Compound & Space group & Case & Method & Remark & Result \\
\hline
SiH$_2$N(CH$_3$)$_2$* dissociation into N(CH$_3$)$_2$* and SiH$_2$* on Mo(321) & - & - & optB88-vdW//rev-vdW-DF2 & the same calculation in rev-vdW-DF2 missed its lab check & E$_{TS}$ − E$_{IS}$, with the adsorbed reactant as initial state 0.34 eV \\
amorphous form of InGaZnO$_4$ & - & O atom (bonded to 2 Ga and 1 Zn; 3.80 Å from the defect) at interstitial H (charge +1; as a hydroxyl; nearest metals Zn at 2.2 Å, In at 2.5 Å, In at 2.6 Å, Ga at 2.6 Å and In at 2.7 Å) & HSE06 on r2SCAN geometries & such values missed their lab check; a learned potential made the glass & oxygen-17 quadrupolar coupling C_Q 4.80 MHz \\
amorphous indium gallium zinc oxide with an atomic ratio of In:Ga:Zn = 1:2:1 & - & Zn atom (bonded to 4 O at 1.94 to 2.06 Å), defect-free quenched configuration #2 & LAK on r2SCAN geometries & such values missed their lab check; a learned potential made the glass & ⁶⁷Zn NQCC (C_Q) -18.6 MHz \\
bare CoSi2(111), ending in a Si-Co-Si trilayer & - & C atom (bonded to H and 2 C; one of 3 alike) of intact adsorbed pyridine, coverage 0.91 per nm² & PBEsol ΔSCF on r2SCAN+rVV10 geometries & not checked against measurements & core-level C 1s binding-energy shift (relative to C bonded to H and 2 C in gaseous pyridine, 1.39 and 1.39 Å from its heavy neighbours, after adding the adsorbate-free surface's work function) -0.61 eV \\
substitutional P on the Ir site at the Σ3 (111)[1$\bar{1}$0] symmetric tilt grain boundary of CsCl-type IrAl & - & 0.62 nm² per solute atom & RPBE & not checked against measurements; the fracture surfaces are metastable & effect of solute on work of separation, per solute atom, Rice-Wang (positive = cohesion-enhancing, negative = embrittling), without solute rearrangement to other surface sites -2.10 eV \\
α-quartz silica & - & Au at an interstitial site ($\mathrm{Au_{i}}$), charge +2, spin 1/2, about C2 symmetry, nucleus: Si with 4 O at 1.59 to 1.66 Å, 3.33 Å from the atom with the most spin, mean of 2 alike & HSE & - & atomic spin population (Voronoi partitioning) -0.001 electrons; N$_p$↑ − N$_p$↓ in the atom's PAW sphere -0.001 electrons \\
zincblende indium arsenide & F$\bar{4}$3m & As-site Si ($\mathrm{Si_{As}}$), charge -1, defect conc. 1E20 cm-3, w/o free-carrier scattering & PBEsol (partly with r2SCAN force constants) + T-matrix and Boltzmann transport & the same calculation in r2SCAN missed its lab check on dopants that give free carriers; the defect's scattering is probably a little low; the host's gap nearly or wholly closes in this functional & average inverse relaxation time for phonon-defect scattering at 0.5 THz 0.022 ns⁻¹; average inverse relaxation time for phonon-defect scattering at 1 THz 0.82 ns⁻¹; average inverse relaxation time for phonon-defect scattering at 1.5 THz 21 ns⁻¹; average inverse relaxation time for phonon-defect scattering at 2 THz 10 ns⁻¹ \\
gas-phase DEA channel AgCl(PH$_3$) + e⁻ → AgCl⁻ + PH$_3$ & - & - & B2GP-PLYP-D3(BJ)//ωB97X-D3(BJ) & not checked against measurements & thermochemical reaction threshold ΔE(0 K) -0.10 eV \\
amorphous indium gallium zinc oxide with an atomic ratio of In:Ga:Zn = 5:1:3 & - & O atom (bonded to 2 In and 2 Zn; 2.49 Å from the defect) at an O vacancy (charge +2; the missing O was bonded to 2 In and 2 Zn; nearest metals In at 2.4 Å, Zn at 2.5 Å, Zn at 2.5 Å, In at 2.7 Å and Zn at 3.0 Å) & HSE06 on r2SCAN geometries & such values missed their lab check; a learned potential made the glass & oxygen-17 quadrupolar coupling C_Q -2.40 MHz \\
NiBi$_2$ & C2/m & structure optimized with r2SCAN, axes chosen so that a > c > b & r2SCAN with spin–orbit coupling & - & mean Fermi velocity v$_F$ 4.80 ×10⁵ m/s \\
AlN (wurtzite), Mg content 25% and Ge content 25% of cation sites & - & stress-free, Al$_{24}$Mg$_{12}$Ge$_{12}$N$_{48}$ SQS supercell, one configuration, monodomain & HSE & the same calculation in r2SCAN+rVV10 missed its lab check & piezoelectric charge constant d33 5.3 pm/V; piezoelectric charge constant d31 -2.3 pm/V; piezoelectric charge constant d15 -3.1 pm/V; d$_{33,f}$ with in-plane substrate clamping, along c 3.92 pm/V \\
single Mg atom on freestanding 1H-MoSe$_2$ monolayer with two adjacent Se column vacancies (four Se atoms missing) & - & where the adatom comes to rest & r2SCAN+rVV10 & this method missed its lab check & vertical distance from the sheet midplane 1.69 Å \\
organosilicate glass (SiCOH) with CH2 as a quarter of its bridges (modelled as Si32C16O48H32) & - & one CO molecule, at one cell's lowest site, centred 2.88 Å from the nearest atom of the undisturbed glass, closest contact O to H 2.58 Å & r2SCAN+rVV10 & not checked against measurements; the glass is a bond-switching model & binding energy of the dissolved species in the host (free gas as zero, negative if bound) -0.32 eV; zero-point energy correction to the solution energy 0.02 eV \\
polar o-phase (Pca21) HfO$_2$ (110) film with 6 layers of metal ions and vacuum on both sides & - & bare slab, polar direction along c & LDA on r2SCAN+rVV10 geometries & not checked against measurements & γ$_{surf}$ (mean of both faces) 1.86 J m⁻²; E − E(bulk monoclinic P21/c) 753.0 meV per cation; energy of the uncleaved crystal above the bulk monoclinic phase (space group P21/c) 48.6 meV per cation; magnitude of the vacuum-level step across the film 0.00 eV \\
2H-molybdenum disulfide & - & Ta at an interstitial site ($\mathrm{Ta_{i}}$) & r2SCAN+rVV10 with HSE06 band edges & a lower state may be missing; spin-orbit coupling matters here, and is left out; less sure for a partly filled d or f shell; a charge may not be stable & (3+/2+) charge transition level above the VBM 0.25 eV; (3+/2+) charge transition level below the CBM 1.23 eV \\
Me-amd adsorbed on Ni/Si-terminated NiSi(010) (axes b < a < c) & - & Me-amd: N,N'-dimethylacetamidinate & rev-vdW-DF2 & - & q$_{ads}$ (Bader) -0.88 e; adsorption-induced work function change at a coverage of one adsorbate per 1.16 nm² -1.45 eV; largest harmonic frequency of the adsorbed species 3083 cm-1 \\